First-principles data

* orthorhombic PbS₂ [Pnma]: LDA (remark: doubtful: it includes the strain energy of another functional's geometry) heat of formation -0.32 eV/atom
* tetragonal SrCuS₂ [P4/mmm]: SevenNet-0 (machine-learned potential) heat of formation -1.03 eV/atom
* cubic NbNi₇ [Fm-3m]: GGA-PBEsol heat of formation -0.10 eV/atom
* Pd3In4 [R-3m]: PET-MAD-S 1.6 (machine-learned potential) heat of formation -0.45 eV/atom
* trigonal Mn₂Co₃Ge [P-3m1]: GGA-PBEsol heat of formation -0.18 eV/atom
* monoclinic Sn₄Ge₂S₃Te₃ [P2/m]: vdW-DF3-opt2 heat of formation -0.28 eV/atom
* tetragonal Co₄NiAl₃ [P4mm]: WC (remark: doubtful: it includes the strain energy of another functional's geometry) heat of formation -0.27 eV/atom
* orthorhombic Ba₃Pb₂Ge₂ [Immm]: PET-OMat-S (machine-learned potential) heat of formation -0.48 eV/atom
* orthorhombic ScTi₂As [Cmcm]: GGA-PBEsol heat of formation -0.70 eV/atom
* ZnAl2GeO6 [P-6m2]: AM05 (remark: doubtful: it includes the strain energy of another functional's geometry) heat of formation -1.94 eV/atom
* orthorhombic TaRhCoPt [Pmmm]: SevenNet-0 (machine-learned potential) heat of formation -0.55 eV/atom
* rhombohedral Pt₅Rh₃ [R-3m]: GGA-PBEsol heat of formation 0.00 eV/atom
* monoclinic Ti₂Nb₂Cr₆CoNi [P2/m]: HSE06 heat of formation 0.57 eV/atom
* rhombohedral KNa₂P [R3m]: RPA@r²SCAN heat of formation -0.39 eV/atom
* tetragonal URuAl₅ [P4/mmm]: HSE06 (remark: not the ground state; doubtful: it includes the strain energy of another functional's geometry) heat of formation -0.56 eV/atom
* orthorhombic VMoPt₁₄ [Imm2]: SOGGA (remark: doubtful: it includes the strain energy of another functional's geometry) heat of formation -0.13 eV/atom